Computed values

According to r2SCAN+rVV10, a C atom (bonded to O and W; one of 6 alike) of intact adsorbed W(CO)6 on fluorinated (-111) face of monoclinic-phase HfO2 carrying 18.3 fluorine atoms per square nanometer (0.76 nm⁻² coverage) (remark: the surface is metastable, as it has a lower form; a bond of the surface opens) has a bond distance R(C–O) of 1.14 Å, a bond distance R(C–W) of 2.06 Å and a vertical position with respect to the top non-H surface atom prior to adsorption of 1.8 Å.
According to r2SCAN+rVV10, a C atom (in CO; bonded to O, and to 3 Pd of the surface) of the adsorbed product of the step CoCp(CO)2 → Co(C5H5)(CO)* + CO* on uncovered (111) face of palladium (0.95 nm⁻² coverage) (remark: may be in another magnetic state; the product may have lower forms) has a bond distance R(C–O) of 1.18 Å, a d_min(C_ads–Pd_surf) of 2.04 Å, a longest C–Pd(surf) bond length of 2.05 Å and a vertical position with respect to the top non-H surface atom prior to adsorption of 1.4 Å.